Computed values

* Cl-passivated Si(110), neutral S atom on Si's site, 1.25 nm² slab cell: rev-vdW-DF2//r2SCAN+rVV10 (remark: r2SCAN+rVV10 missed its lab check; includes a rearrangement of the surface; includes the strain of a crowded layer; the dopant has lost some of that site's bonds) subsurface segregation energy from layer 6 to layer 3, negative if favored -0.02 eV